We ran PET-OMat-S (machine-learned potential) on K4NiP2 (space group R-3m) (remark: not the ground state; without LO-TO splitting) and found that its highest optical phonon frequency at Γ is 431 cm-1.

We ran rMS-RPBEl on CoPtPd2Si5 (space group P3m1) and found that its density of states within about 0.2 eV of the Fermi energy is 0.359 states/eV per atom.

When Nb2Rh2GaBi (space group I-42d) is calculated with HSE12s (remark: doubtful), the effective mass of electrons is 0.26 m_e.

We ran MACE-MPA-0 (machine-learned potential) on Zn2SiTe4 (space group I-42m) and found that its volume per atom is 31 A^3/atom.

When AuScO2 (space group R-3m) (on the lattice of AgScO2) is calculated with SevenNet-l3i5 (machine-learned potential), the elastic tensor component C44 is 21.92 GPa, the Voigt-Reuss-Hill Poisson ratio ν_VRH is 0.365, the polycrystalline longitudinal sound velocity is 4.745 km/s, the S-wave velocity of the polycrystalline material is 2.187 km/s and the Debye temperature from elastic constants is 302.8 K.

We ran evGW0@r2SCAN on Mg5OSe4 (space group Immm) and found that its calculated lowest direct band-gap energy E_dir is 3.030 eV.

We ran PET-OMat-S (machine-learned potential) on Ag3PS4 (space group I-42m) and found that its formation energy per atom is -0.2 eV per atom.

We ran r²SCAN on HfNbSi2C4 (space group P3m1) and found that its calculated E_gap is 0.0 eV.

When SiO2 (space group P6_322) is calculated with SCAN, the effective mass of electrons is 0.58 m_e. Experiment gives SiO2 (amorphous) an electron mass of 0.5 m_e (film, tunnelling effective mass, thermally grown thin oxide, Fowler-Nordheim tunnelling).

When Ni6CoSi7 (space group P4/mmm) ((100) in-plane biaxial strain of -0.5%) is calculated with r²SCAN, the lattice parameter c is 19.67 Å, the theoretical density is 6.651 g cm⁻³, the mean nearest-neighbour (NN) spacing is 2.401 Å, the min. Ni–1NN distance is 2.393 Å, the distance from Ni to its farthest first-shell neighbor is 2.438 Å and the εzz (z normal to the (100) plane) is 0.829 %.

We ran OFR2 on Ti2Al2C3 (space group C2/m) and found that its volume per atom is 11 A^3/atom.

When Cu2CdHfSe2Te2 (space group Fmm2) is calculated with HSE, the calculated lowest direct band-gap energy E_dir is 1.694 eV.

When KAsTe3 (space group Immm) is calculated with mBEEF (remark: doubtful: it includes the strain energy of another functional's geometry), the formation energy per atom is -0.3 eV per atom.

We ran HSE on Gd3Pb7 (space group Cmmm) (with the lattice vectors of Gd3Sn7) and found that its density of states within about 0.2 eV of the Fermi energy is 0.352 states/eV per atom, its spin polarization around the Fermi energy is -2.09 % and its highest spin moment of any atom is 7.153 μB.

We ran LDA on CuIn2BiSe2 (space group I-4m2) (remark: without LO-TO splitting) and found that its highest optical phonon frequency at Γ is 200 cm-1.

We ran PET-OMat-S (machine-learned potential) on Pt2In (space group P6_3/mmc) and found that its formation energy per atom is -0.3 eV per atom.